trisodium phosphate (Na3PO4) (I-42m) | r²SCAN | enthalpy of formation -2.33 eV atom⁻¹ [measured: Na3PO4 (P-421c): formation enthalpy = -1925 kJ/mol (298 K)]
LiTl4Br3I2 (C2/m) | HSE (remark: without LO-TO splitting) | top zone-centre optical mode 444 1/cm
NaHg2GaS4 (I-42m) | BLYP (remark: without LO-TO splitting) | top zone-centre optical mode 307 1/cm
Cs2RbInF6 (Fm-3m) | G0W0+BSE | E_B of the lowest-lying direct exciton 2.037 eV | lowest bright exciton energy 7.774 eV | BSE refractive index at 589 nm 1.493
TaMn4Os (F-43m) | PET-OMat-S (machine-learned potential) | longitudinal wave velocity of the polycrystalline aggregate 5.485 km s⁻¹ | isotropic aggregate V_S 2.757 km s⁻¹ | Debye temperature from elastic wave velocities 397.8 K
MgHgS2 (P-4m2), -3% [100] uniaxial strain | GGA-PBEsol | lowest q = 0 optical phonon frequency ν_opt (minus sign if imaginary) 46.37 1/cm
BaTa2P2 (I4/mmm) | r²SCAN | ρ_ph(300 K) in the ab plane 18.09 uOhm cm | phonon resistivity ρ_ph parallel to c at T = 300 K 73.71 uOhm cm | electron-phonon mass enhancement parameter λ 0.406 | mean free path of electrons at 300 K 8.208 nm
Pd2In2Sn (P-3m1) | GGA-PBEsol | resistivity–mean free path product in the basal plane 14.41 10⁻¹⁶ Ω m² | product of resistivity and electron mean free path along the c direction 28.66 10⁻¹⁶ Ω m² | Poisson's ratio (Hill) 0.339 | longitudinal wave velocity of the polycrystalline aggregate 4.092 km s⁻¹ | isotropic aggregate V_S 2.017 km s⁻¹ | Debye temperature from elastic wave velocities 248.8 K
Sr2MgO2ClBr (I4mm) | RPA@r2SCAN | enthalpy of formation -2.89 eV atom⁻¹
YHfPtPd (F-43m) | HSE (remark: without LO-TO splitting) | top zone-centre optical mode 177 1/cm
BaZnLa2O5 (Immm) | GGA-PBEsol | enthalpy of formation -2.83 eV atom⁻¹
KZn4P3 (R-3m) | r²SCAN | lowest q = 0 optical phonon frequency ν_opt (minus sign if imaginary) 49.59 1/cm
Li2SnSSe2 (Imm2) | GGA-PBEsol | enthalpy of formation -0.82 eV atom⁻¹
CaLaIrCu (P3m1) | r²SCAN | ρ_ph(300 K) in the ab plane 90.50 uOhm cm | phonon resistivity ρ_ph parallel to c at T = 300 K 15.82 uOhm cm | electron-phonon mass enhancement parameter λ 0.451 | mean free path of electrons at 300 K 5.344 nm
NbAuLi (Cmme), under 3 GPa | r²SCAN | DOS within ~0.2 eV of E_F 0.461 states/eV per atom
N2S3O2 (C2/c) | rVV10 | volume 16.9 Å³/atom
Heusler ZrNi2In (Fm-3m) | AM05 | volume 15.1 Å³/atom
ScCdGaAl (Pmmm) | HSE | isotropic aggregate V_S 3.128 km s⁻¹ | Debye temperature from elastic wave velocities 388.9 K
Hf2SnS2Se4 (P3m1), -1.5% isotropic strain within the (0001) plane | PET-OMAD-S+D3(BJ) (machine-learned potential) | total energy per atom referenced to zero strain 4.365 meV atom⁻¹ | ⟨σ_∥⟩ (tension positive) -2.146 GPa
In2Ga2AlN5 (R3m) | PET-OMat-S (machine-learned potential) | lowest q = 0 optical phonon frequency ν_opt (minus sign if imaginary) 62.20 1/cm
Zr2Pt2Se7Te (P3m1), +0.5% [1-100] uniaxial strain | r2SCAN+D3(BJ) | avg. transverse strain ε_T -0.190 %
K4CaSnSe2Te2 (Pm) | PET-OMat-S+D3(BJ) (machine-learned potential) | enthalpy of formation -1.02 eV atom⁻¹
MgScIrNi (F-43m) | r²SCAN | electrical resistivity at 300 K 7.7 uOhm cm
Sn3Pb3Si2 (P3m1), +1% biaxial strain in (0001), no Poisson relaxation | r²SCAN | lowest q = 0 optical phonon frequency ν_opt (minus sign if imaginary) 20.67 1/cm
Sc2CuSi2 (P4/mbm), at the lattice parameters of Sc2AgSi2 | GGA-PBEsol | ρ_ph(300 K) in the ab plane 38.70 uOhm cm | phonon resistivity ρ_ph parallel to c at T = 300 K 42.05 uOhm cm | electron-phonon mass enhancement parameter λ 0.442 | mean free path of electrons at 300 K 4.272 nm
YNi2Al (P6_3/mmc) | GGA-PBEsol (remark: without LO-TO splitting) | top zone-centre optical mode 357 1/cm
CsKAg2ZrS4 (P2) | GGA-PBEsol | B_0 26 GPa
La4NiGa3 (Pmm2) | AM05 (remark: doubtful: it includes the strain energy of another functional's geometry) | enthalpy of formation -0.48 eV atom⁻¹
InAl4P2Sb3 (Cm) | PET-OMat-S (machine-learned potential) | isotropic aggregate V_S 2.755 km s⁻¹ | Debye temperature from elastic wave velocities 304.4 K
GaAl3SbAs3 (P3m1) | DFT-LDA | enthalpy of formation -0.31 eV atom⁻¹
FePtSi2 (P4/mmm) | WC | DOS within ~0.2 eV of E_F 0.373 states/eV per atom | Fermi velocity averaged over the Fermi surface 6.377 10⁵ m/s | spin polarization around the Fermi energy 8.77 % | maximum local spin moment 1.371 μB
SrZrN2 (R-3m) | r²SCAN | enthalpy of formation -1.61 eV atom⁻¹